Calculated properties

Task: estimate the r2SCAN on r2SCAN+rVV10 geometries result for free-standing GeO2 in the rutile structure (P42/mnm, (001) slab, thickness = 10 cation layers) (2×2 slab model with a 78 Å² cross section, 8 H2O added to each of its two faces) (remark: not checked against measurements).
Answer: ΔE vs. bulk rutile (P42/mnm) + free H2O at 0 K -99.9 meV per cation